DFT results

Within r²SCAN, the (1 0 0) face of Cu3Ti-type Cu$_{3}$Sn is found to have a surface energy of 1.0 J/m².

Within r2SCAN+rVV10, the (1 1 0) face of SnGeS$_{4}$ (I$\bar{4}$) is found to have a surface energy of 0.5 J/m².

Within r2SCAN+rVV10, the (0 0 1) face of InSbS$_{4}$ (P2/m) is found to have a surface energy of 0.1 J/m².

Within r2SCAN+rVV10, the (01$\bar{1}$8) face of Dy$_{4}$Se$_{3}$ (R$\bar{3}$m) is found to have a surface energy of 0.8 J/m².

The (0 0 1) face of Pr$_{4}$Cu$_{3}$Bi$_{8}$ (P$\bar{4}$2m) was studied in r²SCAN, where its surface energy equals 0.7 J/m².

The (101) surface of LiCu7P8N16 (I-4) was studied in r²SCAN (remark: may be polar), where its surface energy equals 1.7 J/m².

Within r²SCAN, the (11$\bar{2}$0) face of La$_{2}$Rh$_{2}$Zn$_{15}$ (R$\bar{3}$m) is found to have a surface energy of 1.2 J/m².

The (1 0 1) face of HfRhGe (Pnma) was studied in r²SCAN, where its surface energy equals 1.9 J/m².

Within r²SCAN, the (0 2 1) face of Er$_{2}$FeCo$_{2}$ (Cmce) is found to have a surface energy of 1.5 J/m².

The (312) surface of Ag2InAlSe4 (I-4) was studied in r2SCAN+rVV10 (remark: perhaps lowered by a distortion), where its surface energy equals 0.6 J/m².

The (3 1 0) face of Tl$_{2}$CdSnTe$_{4}$ (I$\bar{4}$2m) was studied in r2SCAN+rVV10, where its surface energy equals 0.4 J/m².

The (001) surface of NaCeMo2O8 (I-4) was studied in r²SCAN (remark: may be polar), where its surface energy equals 0.7 J/m².